According to r²SCAN, ThTi2O6 [C2/c, #15] (at 600 K) has a 100 × F_cubic/F_harmonic at classical thermal displacements of 19, a percentage contribution of four-phonon processes to the scattering of heat-carrying phonons of 13 and a wave-like tunneling share of κL in percent of 35.

According to r²SCAN, AlH3 [Fd-3m] (at 600 K) has a lattice thermal conductivity κL of 12 W m-1 K-1, a lattice thermal conductivity κl in the absence of isotopic disorder of 12 W m-1 K-1, a lattice thermal conductivity at a grain size of 100 nm of 8.5 W m-1 K-1, a lattice contribution to the thermal diffusivity of 4.9 mm²/s, a heat capacity at constant volume (Cv) of 2.42 MJ/(m³ K) and a heat-capacity-weighted anharmonic linewidth-to-frequency ratio in percent of 3.5.